{"compound": "tetragonal SrTiO₃", "system": "Co_Ti center, charge -2, spin 3/2, about Ci symmetry, nucleus: Ti with 6 O at 1.82 to 2.05 Å, 3.85 Å from the atom with the most spin, mean of 2 alike", "method": "PBEsol on HSE06 geometries", "remark": "not checked against measurements; some of the distortion may be the host's own", "CQ(⁴⁷Ti) [MHz]": -16.8}
{"compound": "rutile TiO₂", "system": "F_O-F_O complex, charge +1, spin 1/2, about C1 symmetry, nucleus: Ti with 6 O at 1.86 to 2.03 Å, 2.87 Å from the atom with the most spin", "method": "DFT-HSE06", "remark": "not checked against measurements; this charge is never the stable one", "CQ(⁴⁷Ti) [MHz]": 23.0, "η": 0.27}
{"compound": "4H-SiC", "space_group": "P63mc", "system": "O on C's site next to Ti on Si's site, 4H polytype, charge +1, spin 1/2, on the hexagonal site of C and the quasi-cubic site of Si, about Cs symmetry, nucleus: Ti with 3 C at 2.00 to 2.14 Å and 1 O at 2.13 Å, part of the defect and with the most spin", "method": "DD-PBE0 on HSE06 geometries", "remark": "not checked against measurements", "CQ(⁴⁷Ti) [MHz]": -27.3}
{"compound": "AlN", "system": "O_N-Ti_Al complex, charge 0, spin 1, about Cs symmetry, nucleus: Ti with 3 N at 2.06 to 2.14 Å and 1 O at 2.16 Å, part of the defect and with the most spin", "method": "r2SCAN on HSE06 geometries", "remark": "not checked against measurements", "CQ(⁴⁷Ti) [MHz]": -12.1}
{"compound": "HfO₂", "space_group": "Pca2₁", "system": "Ti_Hf-Hᵢ complex, charge +2, spin 1/2, about C1 symmetry, nucleus: Ti with 7 O at 1.89 to 2.43 Å and 1 H at 2.33 Å, part of the defect, 2.07 Å from the atom with the most spin", "method": "r2SCAN on HSE06 geometries", "remark": "not checked against measurements; the electron may be partly the host's own", "CQ(⁴⁷Ti) [MHz]": 39.8}